Computed values

r²SCAN on HSE06 geometries gives a vacancy on the aluminum sublattice next to a hafnium atom occupying an aluminum lattice site (V$_{\mathrm{Al}}$–Hf$_{\mathrm{Al}}$) in theta-aluminum oxide in C2/m, monoclinic (charge 0, spin 1, on the Al site with 4 O at a mean 1.77 Å and the Al site with 4 O at a mean 1.77 Å, about Cs symmetry, nucleus: O with 2 Al at 1.79 to 1.89 Å, with the most spin, mean of 2 alike) (remark: the ground state is unsure; in a test radical the isotropic part was over 25% off the all-electron value) a ¹⁷O A$_{iso}$ of -49.8 MHz and a uniaxial hyperfine constant b of the oxygen-17 nucleus (A∥ = a + 2b) of -59.8 MHz.